DFT results

According to r2SCAN, MoPd3Pt3 [No. 176] has a reflectance (450 nm) of 64 %, a reflectance (550 nm) of 67 %, a reflectance (633 nm) of 70 % and a reflectance (650 nm) of 70 %.